DFT results

Formula	Case	Functional	Remark	Enthalpy at 298 K with respect to the infinitely separated reactants [kJ/mol]
the reactant complex of the gas-phase silylation YCl3 + SiH4 → Y(SiH3)Cl2 + HCl	singlet	PW6B95-D3(BJ)//ωB97X-D3(BJ)	not checked against measurements	-38.4
pre-reaction complex for the gas-phase abstraction reaction Zn(CH₃)₂ + CH₃ → Zn(CH₂)(CH₃) + CH₄	doublet state	PBE0-D3(BJ)//ωB97X-D3(BJ)	not checked against measurements	-9.5
gas-phase MoO₂I₂ + AlH(CH₃)₂ ligand-exchange product complex before dissociation into MoH(O)₂I and Al(CH₃)₂I	singlet state	PBE0-D3(BJ)//ωB97X-D3(BJ)	not checked against measurements	-167.1
reactant complex (RC) for the abstraction IrCl(CO)₃(g) + H(g) → Ir(CO)₃(g) + HCl(g)	doublet state	PBE0-D3(BJ)//ωB97X-D3(BJ)	not checked against measurements; strong spin-orbit coupling is left out	-151.1
product complex for the gas-phase abstraction reaction PtF₆ + CH₃ → PtF₅ + CH₃F	doublet state	r2SCAN-D4//ωB97X-D3(BJ)	not checked against measurements; strong spin-orbit coupling is left out	-303.0
the reactant complex of the gas-phase reaction Al(CH3CH(CH3)O)(CH3)2 + SiH3OH → Al(CH3CH(CH3)O)(OSiH3)(CH3) + CH4	singlet; second reactant: a molecular model of a lone silanol, in its smallest model; surface modeled: silica	r2SCAN-D4//ωB97X-D3(BJ)	not checked against measurements	-101.1
prereaction complex for the insertion SiH₃N(CH₃)₂(g) + SiCl₂(g) → CH₃N(CH₃)SiH₂SiHCl₂(g)	singlet state	PW6B95-D3(BJ)//ωB97X-D3(BJ)	not checked against measurements	-89.4
an intermediate of the gas-phase insertion SiH2(CH3)2 + SiH2 → CH3SiH(CH3)SiH3	singlet, with both the old and the new bonds	PBE0-D3(BJ)//ωB97X-D3(BJ)	not checked against measurements	-95.4
the reactant complex of the gas-phase ligand exchange AlCl3 + SiH3N(CH3)2 → Al(N(CH3)2)Cl2 + SiH3Cl	singlet	PW6B95-D3(BJ)//ωB97X-D3(BJ)	not checked against measurements	-154.5
gas-phase AlF₃ + AlCl₃ ligand-exchange product complex before dissociation into AlClF₂ and AlCl₂F	singlet state	PBE0-D3(BJ)//ωB97X-D3(BJ)	not checked against measurements	-189.6
an intermediate of the gas-phase ligand exchange InF3 + AlCl3 → InClF2 + AlCl2F	singlet, with both the old and the new bonds	PW6B95-D3(BJ)//ωB97X-D3(BJ)	not checked against measurements	-208.2
gas-phase IrCl₃ + BH₃ ligand-exchange product complex before dissociation into IrHCl₂ and BH₂Cl	triplet state	ωB97M-V//ωB97X-D3(BJ)	not checked against measurements; strong spin-orbit coupling is left out	-186.2
gas-phase adduct of IrCl₃ with SiH₄ preceding the silylation step that forms Ir(SiH₃)Cl₂ and HCl	triplet state	PBE0-D3(BJ)//ωB97X-D3(BJ)	not checked against measurements; strong spin-orbit coupling is left out	-117.3
prereaction complex for the ligand exchange Rh(CH₂CHCH₂)(CO)₂(g) + AlH₃(g) → RhH(CO)₂(g) + AlH₂(CH₂CHCH₂)(g)	singlet state	PW6B95-D3(BJ)//ωB97X-D3(BJ)	not checked against measurements	-67.4
reactant complex of the gas-phase oxidative addition NbCp(CO)3 + Si2H6 → Nb(SiH3)2Cp(CO)3	singlet state	PBE0-D3(BJ)//ωB97X-D3(BJ)	not checked against measurements	-102.9
entrance-channel complex of the gas-phase MoCl₄ + SiH₄ → MoH(SiH₃)Cl₄ oxidative addition	triplet state	PBE0-D3(BJ)//ωB97X-D3(BJ)	not checked against measurements	-11.0
intermediate of the gas-phase ligand exchange Al(CH3CH(CH3)O)(CH3)2 + AlH3 → AlH(CH3CH(CH3)O)(CH3) + AlH2(CH3)	singlet spin state, old bonds retained alongside the new	PW6B95-D3(BJ)//ωB97X-D3(BJ)	not checked against measurements	-112.6
reactant complex (RC) for gas-phase formation of MoH(OSi(CH₃)(OSiH₃)₂)(CO)₅ from Mo(CO)₅ and Si(OH)(CH₃)(OSiH₃)₂	singlet; second reactant: a molecular model of a silanol beside a methyl; surface modeled: a low-k organosilicate	r2SCAN-D4//ωB97X-D3(BJ)	not checked against measurements	-92.0
entrance-channel complex of the gas-phase PtCl₂(CO)₂ + H₂O → PtH(OH)Cl₂(CO)₂ oxidative addition	singlet state	ωB97M-V//ωB97X-D3(BJ)	not checked against measurements	-22.2
reaction intermediate of Ir(CH₂CHCH₂)(CO)₃(g) + Si₂H₆(g) → Ir(SiH₃)(CO)₃(g) + SiH₃CH₂CHCH₂(g)	on the singlet surface, with no reacting bonds present except the existing Ir–C and the new Ir–Si	r2SCAN-D4//ωB97X-D3(BJ)	not checked against measurements	-63.9
reactant complex of the gas-phase abstraction Ru(cymene)(chd) + OH → Ru(cyclo[C(CH(CH3)2)CHCHC(CH2)CHCH])(chd) + H2O	doublet; chd: 1,3-cyclohexadiene, cymene: p-cymene	r2SCAN-D4//ωB97X-D3(BJ)	not checked against measurements	-146.2
intermediate in the gas-phase exchange of ligands between MoO₂Br₂ and BH₃ to give MoH(O)₂Br and BH₂Br	singlet, whose only reacting bonds are the old Mo-Br and the new Mo-H, off the path	r2SCAN-D4//ωB97X-D3(BJ)	not checked against measurements	-76.9
gas-phase SiF₄ + Al(CH₃)₂Cl ligand-exchange product complex before dissociation into SiClF₃ and Al(CH₃)₂F	singlet state	r2SCAN-D4//ωB97X-D3(BJ)	not checked against measurements	1.0
the reactant complex of the gas-phase ligand exchange MoO2Br2 + Zn(C2H5)2 → MoO2(C2H5)Br + Zn(C2H5)Br	singlet	PW6B95-D3(BJ)//ωB97X-D3(BJ)	not checked against measurements	-27.1